r2SCAN+DMFT at 600 K with a fixed double counting, paramagnetic run on FeGa4 in Im-3m, double counting: fixed, kelvin: 600 finished: DMFT spectral gap in the paramagnetic state = 0.0 eV, mass enhancement m*/m from DFT+DMFT = 1.23